Simulation summary

Compound & Symmetry & Case & Functional & Substitutional energy [eV] \\
\hline
LaPtPdIn & P-6m2 & Ni substituting for Pt, 1 in 8 & HSE06 & 1.48 \\